DFT results

1. Ti2CuLa5O7S5 (100) surface (space group Pnma), terminated by S over O, from the bulk band edges: r2SCAN meta-GGA ionization energy 4.76 eV
2. magnesium cadmium oxide Mg2CdO3 (space group P-3m1), point defect Mg_Cd, in the growth regime where the defect forms most readily: r2SCAN with HSE06 band edges formation energy with Fermi level at valence band top (charge 0) 0.09 eV
3. Al3O3N (space group R-3m), interstitial N, in the growth that favours it most: r2SCAN with HSE06 band edges (remark: further charges may be stable) formation energy with Fermi level in mid gap 6.13 eV
4. Ga2Cu2Se3S (space group C2), point defect V_Se, site at 0 0.74 0, multiplicity 2, Wyckoff letter a: HSE06 hybrid DFT (remark: further charges may be stable) transition level above valence band (+2/0) 0.19 eV, transition level below conduction band (+2/0) 1.35 eV, transition level above valence band (0/-2) 1.39 eV, transition level below conduction band (0/-2) 0.14 eV